First-principles data

- Ru(0001) slab with an ordered (2×2) overlayer of O adatoms in threefold hcp positions (¼ monolayer), surface Ru atom (bonded to O and 9 Ru, and to O of the adsorbate; 1.1 Å below the adsorbate-free surface's top heavy atom; one of 2 alike) beside intact adsorbed MoO2Cl2, at a coverage of 0.99/nm²: r²SCAN ΔSCF on r²SCAN+rVV10 geometries (remark: its lab check passed, but had no case like this; at best metastable, as a reacted form is lower) core-level Ru 3d5/2 binding energy (from the Fermi level, calibrated to one measured line) 280.18 eV, core-level Ru 3d5/2 binding-energy shift (relative to the substrate's own line) 0.19 eV, initial-state part of the Ru 3d5/2 shift (relative to the substrate's own line) 0.26 eV, final-state (screening) part of the Ru 3d5/2 shift (relative to the substrate's own line) -0.07 eV
- H at the Σ3 (111)[1-10] symmetric tilt grain boundary (coherent twin) in fcc Cu, 1.51 solute atoms per nm²: RPBE (remark: the same calculation in r2SCAN missed its lab check; the solute's site lies off the boundary plane) segregation energy from its most stable site in bulk Cu (negative if bound) (most stable site) 0.00 eV
- InGaZnO₄ in the amorphous phase, Zn atom (bonded to 4 O; to 5 O without the defect; 2.38 Å from the defect) at an O vacancy holding one H (charge -1; as H on metal; the missing O was bonded to 3 In and 1 Zn; nearest metals Zn at 1.5 Å, Zn at 1.7 Å, Zn at 1.8 Å, Zn at 2.4 Å and Zn at 3.2 Å): HSE06 on r²SCAN geometries (remark: such values missed their lab check; a learned potential made the glass; metals trap two of the electrons, and in HSE06 such forms are almost never as stable as charge +1; includes a lasting rearrangement of the glass) quadrupole coupling C_Q of ⁶⁷Zn 27.2 MHz
- (100)-oriented NiO with a clean surface, etch step *Ni + *OH + HBr(g) → *Ni-Br + H2O(g) (HBr turning OH into H2O; once the site has reacted with 1 HBr), A = 1.38 nm² per surface cell: r²SCAN+rVV10 (remark: no Hubbard U) zero-point correction to the activation barrier (from the adsorbed state) -0.06 eV, zero-point correction to the transition-state energy (relative to the separated reactants) -0.03 eV, zero-point correction to the adsorption energy before reaction 0.03 eV, zero-point correction to the reaction energy (from the separated reactants to the separated products) 0.07 eV
- self-trapped holes (a peroxide at charge +2) in amorphous In-Ga-Zn oxide (In:Ga:Zn = 1:3:6), on atoms within a few Å of an O site at the top of the valence band, originally bonded to Ga at 1.86 Å, Zn at 1.92 Å, In at 2.11 Å: DFT (r2SCAN) (remark: a learned potential made the glass; not checked against measurements, and a related check on crystals missed; a single hole may be bound too weakly; one site in one model; a lower form of another sort isn't counted; the holes would rather be in the valence band) transition level below conduction band (+2/+1) 1.89 eV, transition level below conduction band (+1/0) 1.79 eV, transition level above valence band (+2/+1) -0.42 eV, transition level above valence band (+1/0) -0.32 eV
- amorphous Si₃N₄ surface with 4.3 NH₂ nm⁻² and 4.3 NH nm⁻², reaction N-H* + WCl5 → N-WCl4* + HCl at a full inhibitor layer of acetylacetone (enol) (bound by Hacac + NH2* → C5H7O2* + NH3; 3.4 per nm²), in-plane cell area 1.16 nm², pressure of the gas 10 Pa: transition-state theory on HSE06-D3(BJ)//r²SCAN+rVV10 (remark: not checked against measurements; a structure isn't fully relaxed; from a constrained structure, not a true saddle; its edge-sharing tetrahedra may be unusually reactive; one patch of a glass that a learned potential made; other bonds change too; the final products' energy is unknown; the slab has a lower form; with estimated vibrations) log10 of the net rate per site in s⁻¹, ignoring competing reactions (250 °C) -30.4, log10 of the net rate per site in s⁻¹, ignoring competing reactions (400 °C) -23.2, log10 of the net rate per site in s⁻¹, ignoring competing reactions (550 °C) -19.3
- α-cristobalite SiO₂(101) at a surface fluorine density of 4.9 nm⁻², ligand transfer F* + SiCl3(CH3) → Cl* + SiFCl2(CH3), which hands Cl to a top Si atom (originally bonded to 3 O and 1 F), A = 1.63 nm² per surface cell: r²SCAN+rVV10 Bader charge of the reacting F atom at the transition state -0.91 e, Bader charge of the reacting Cl atom at the transition state -0.72 e
- amorphous Si₃₆N₂₂C₂₈H₅₄ (SiCN:H, [H] = 39 at.%), reaction Si-H + HCl → Si-Cl + H2 of one molecule with one Si-H bond, one typical 1.49 Å Si–H bond, bonded neighbours: 2 H and 2 C for the target Si, 1 Si for the outgoing H: PBE0-D3(BJ) on r²SCAN+rVV10 geometries (remark: the same calculation in r2SCAN+rVV10 missed its lab check on reaction energies; the glass is a bond-switching model) reaction energy (from the free gas and the empty glass, with the by-product removed to the gas, negative if favourable) -0.92 eV
- CH₃NHCH₂ adsorbed on the Rh (111) facet: optB88-vdW//rev-vdW-DF2 (remark: the same calculation in rev-vdW-DF2 missed its lab check) formation energy (against CH4(g), NH3(g) and H2(g)) 0.83 eV
- gaseous HfCl4(OH2)⁺, doublet, cation of: aquatetrachlorohafnium: ωB97X-D3(BJ) highest Hirshfeld spin population on one Cl atom 0.52, Hirshfeld spin population on the aqua ligand 0.0
- an adlayer of atomic C on Co/Si-terminated CoSi2(110), 1.21 nm² cell: r²SCAN+rVV10//rev-vdW-DF2 (remark: not checked against measurements; the surface itself rearranges; may be far too high, as forms that rebuild the surface were set aside) mean formation energy per adsorbate (7.4 per nm², against CH4(g) and H2(g)) 2.62 eV, mean formation energy per adsorbate (8.2 per nm², against CH4(g) and H2(g)) 2.64 eV
- Co(CH₂CHCH₂)(CO)₃ + O → Co(CH₂CHCH)(CO)₃ + OH reaction with all species adsorbed on Co(0001): rev-vdW-DF2 C-H distance in the transition state (breaking bond) 1.47 Å, H-O distance in the transition state (forming bond) 1.25 Å, magnitude of the transition state's imaginary frequency (rigid slab) 1501 cm-1, net Bader charge on the adsorbate in the transition state -1.95 e, zero-point correction to the forward barrier -0.14 eV
- gas-phase reaction AlCl2(NiPr2) → AlHCl2 + iPrN=CMe2: ωB97M(2)//PBE0-D3(BJ) (remark: not checked against measurements; the saddle lies below the separated products) activation enthalpy at 298 K (one step) 127.5 kJ/mol
- interstitial H in the GeO₂/Ge(001) interface region, 1.7 Å into the amorphous GeO2 from interface 1, bonded to 1 O at charge +1, bonded to 1 H at charge -1, Fermi level at the VBM of Ge, against H2 molecules: hybrid DFT (HSE06) (remark: one site in one model; not checked against measurements) formation energy (charge +1) -0.05 eV
- on-surface decomposition Al(CH₃CH(CH₂)CH₃)* → Al* + CH₃CH(CH₂)CH₃* over Al/Ir-terminated IrAl(110): harmonic transition-state theory on r²SCAN+rVV10//rev-vdW-DF2 (remark: the same calculation in rev-vdW-DF2 missed its lab check on barriers; a much lower path may exist) log10 of the forward rate constant in s⁻¹ (200 °C) -5.8, log10 of the forward rate constant in s⁻¹ (300 °C) -2.6, log10 of the forward rate constant in s⁻¹ (400 °C) -0.3, log10 of the backward rate constant in s⁻¹ (300 °C, per site at unit coverages) 4.4
- gas-phase silylation reaction NbCl₅ + SiHCl₃ → Nb(SiCl₃)Cl₄ + HCl: r²SCAN-D4//ωB97X-D3(BJ) (remark: not checked against measurements) activation enthalpy at 298 K (from separated reactants, singlet path) 121.7 kJ/mol
- OsAl (Pm-3m), antisite disorder, long-range order parameter 0.75, where 1 is ordered and 0 random, atoms at rest, averaged over directions: PBEsol + Kubo-Greenwood (remark: not checked against measurements; run without spin, though such a defect may be magnetic; spin-orbit coupling, which is left out, would probably raise it) residual resistivity 143 μΩ cm
- (2×2)-O_fcc/Ir(111) at θ_O = 0.25, Cl atom (bonded to Mo, and to Ir of the surface; one of 2 alike) of intact adsorbed MoO2Cl2, at a coverage of 0.98/nm²: PBEsol ΔSCF on r²SCAN+rVV10 geometries (remark: not checked against measurements; a bond of the surface opens) core-level Cl 2p3/2 binding-energy shift (relative to Cl bonded to Mo in gaseous MoO2Cl2, after adding the adsorbate-free surface's work function) -2.41 eV
- one Rh atom on free-standing graphene with a single C vacancy whose 3 rim atoms are replaced by N, at the transition state for passing through: r²SCAN+rVV10 deformation energy of the sheet 4.24 eV
- anatase-type TiO₂ doped with 2 Ti-site La and 2 O-site Cl per 8 formula units, lowest-energy configuration found, relaxed to zero stress, space group P1̄, parent anatase axes with a ≤ b, single domain at 0 K and constant strain: DFT (LDA) (remark: the same calculation in r2SCAN+rVV10 missed its lab check; the anatase cell is probably only metastable; the anatase cell is partly reconstructed) lowest principal static permittivity 12.4, middle principal static permittivity 15.9, highest principal static permittivity 23.7
- diamond-cubic germanium (Fd3̄m, cubic), C–H defect pair (C_Ge–Hᵢ), μ_tot(q = 0) = 1 μB, μ_tot(q = -1) = 0 μB, q = 0 in a metastable atomic configuration: HISS (remark: it has rearranged away from the named sites; from an extrapolated curve; such values missed their lab check) relaxation energy (charge 0, from the geometry of charge -1) 0.32 eV, Huang Rhys factor (charge 0, from the geometry of charge -1) 23
- 2H-WS2 (P63/mmc) with P on 1% of the S sites (3.7×10²⁰ cm⁻³), bulk layered crystal, periodic array of neutral dopants, at the undoped r2SCAN+rVV10 lattice, no spin-orbit coupling: r²SCAN on r²SCAN+rVV10 geometries (remark: the same calculation in HSE06 missed its lab check) optical effective mass of the holes 0.742 m_e, unscreened plasma energy 0.827 eV
- OH-terminated amorphous HfO₂ (6.7 OH nm⁻²), C atom (bonded to H, N and 2 C; one of 2 alike) of intact adsorbed SiH3(NiPr2), at a coverage of 0.84/nm²: r²SCAN ΔSCF on r²SCAN+rVV10 geometries (remark: not checked against measurements; one small patch, and a learned potential made the glass) core-level C 1s binding-energy shift (relative to C bonded to H, N and 2 C in gaseous SiH3(NiPr2)) -0.85 eV, initial-state part of the C 1s shift (relative to C bonded to H, N and 2 C in gaseous SiH3(NiPr2)) 0.24 eV, final-state (screening) part of the C 1s shift (relative to C bonded to H, N and 2 C in gaseous SiH3(NiPr2)) -1.09 eV
- NO adsorption on Si(100)-2×1 with a single H on each atom of every dimer, coverage 0.85 per nm², reacted: its N on 2 Si, inserted into a surface bond, and in the surface 1 Si-Si bond opened: rev-vdW-DF2//r²SCAN+rVV10 (remark: not checked against measurements; other products may be lower) reactive adsorption energy from the gas (negative if exothermic) -1.40 eV